Crystal  Space group  System  Method  Remark  Result
L12 Fe₃Ni(111) surface  -  6.0 Å thick film  DFT-r2SCAN  -  workfunction 5.1 eV
Sc₆IrSb₂  #189  -  PET-OMAD-S (machine-learned potential)  -  average volume per atom 22 A^3/atom
InAl₃P₂As₂  #156  selenium substituting for phosphorus (next to 1 Al and 3 In), 1 out of 18  r2SCAN+rVV10  doubtful  total spin magnetic moment of the cell 0.317 μB; max. atomic spin moment ms 0.005 μB
Mg₃Y₂  #123  neutral magnesium-site vacancy (site 4 of 4), supercell size: 40 atoms  DFT-r2SCAN  -  average displacement of first-nearest-neighbor atoms away from the defect site -0.076 angstrom; maximum change in position of a host atom 0.090 angstrom
W₃VS₇Se  #156  tellurium substituting for selenium, 1 out of 4  r2SCAN+D3(BJ)  -  substitution energy 1.1 eV
Sr3In7Ga4  P-1  neutral In vacancy (4-fold site), 28-atom cell, from the pure elements  MACE-MPA-0 (machine-learned potential)  -  defect formation enthalpy ΔHf 0.3 eV
potassium trifluoroargentate(II) (KAgF₃)  #62  (100) facet, 6.2 Å thick film  AM05  doubtful: it includes the strain energy of another functional's geometry  surface energy per unit area 0.2 J/m²
Co₄NiSi₅  #83  -  N12  -  DOS near EF (about ±0.4 eV) 0.696 states/eV per atom; spin polarisation of the electronic states near the Fermi level -11.85 %; max. atomic spin moment ms 0.190 μB
Sc₃UCo₆Ge₂  #156  silicon substituting for germanium (site 1 of 2), x_Si = 16.7%  DFT-HSE06  -  DOS near EF (about ±0.4 eV) 0.514 states/eV per atom
Sc3In  Pm-3m  neutral Sc vacancy, 32-atom cell  DFT-PBEsol  -  average displacement of first-nearest-neighbor atoms away from the defect site -0.052 angstrom; maximum change in position of a host atom 0.117 angstrom
Ta₃NbSe₃S₃  #6  -  DFT-r2SCAN  -  mass density 8.341 g/cm^3; ⟨dNN⟩ 2.491 angstrom; cell parameter a 6.431 angstrom; b-axis lattice constant 3.392 angstrom; unit-cell parameter c 9.126 angstrom; β (conventional cell) 104.3 °
purple plague (AuAl₂)  -  copper substituting for aluminum, 1 out of 32  r2SCAN+SOC  doubtful  DOS near EF (about ±0.4 eV) 0.315 states/eV per atom
GaAlS3  R32  Se substituting for S (site 1 of 2), 1 in 24  DFT (LDA)  doubtful: it includes the strain energy of another functional's geometry  substitution energy 0.7 eV
KHgSe  -  (001) film, about 7 Å thick (on the ordered crystal's own axes), with Tl for the outermost K  DFT-r2SCAN  -  theoretical energy band gap 0.7 eV
Co₂CuAl₂  #69  -  MACE-MPA-0 (machine-learned potential)  doubtful: it relaxed to a cell whose proportions differ from the given one's by over 8%  average volume per atom 12 A^3/atom
Pb₃CdTe₄  #65  -  DFT-PBEsol  -  average volume per atom 32 A^3/atom
SrNi₂Sb₂(100) surface  #129  4.5 Å thick film  DFT (LDA)  -  workfunction 3.7 eV
HgMnF₆  #148  neutral hydrogen interstitial, supercell size: 32 atoms  DFT-r2SCAN  -  maximum change in position of a host atom 0.550 angstrom
CsTiO₆I  #149  -  HISS+SOC  -  theoretical energy band gap 4.6 eV
Fe₂Co₅Pd₅  #12  -  DFT-r2SCAN  -  total magnetic moment per atom 1.5 μB/atom
Na₄LiI₅  #71  -  DFT-PBEsol  -  theoretical maximum gap around the Fermi energy 3.644 eV; theoretical gap between the highest occupied and lowest unoccupied levels 3.644 eV
inverse perovskite Sr₃GeO(001) surface  #62  10.6 Å thick film  DFT-HSE06  -  ionization energy 2.0 eV
Pd₄Ni₄Ge₅Si₃  #6  -  DFT-r2SCAN  -  cell parameter a 8.132 angstrom; b-axis lattice constant 3.461 angstrom; unit-cell parameter c 8.139 angstrom
Sr2Cu3AuSn4  P1  -  DFT-PBEsol  -  average volume per atom 22 A^3/atom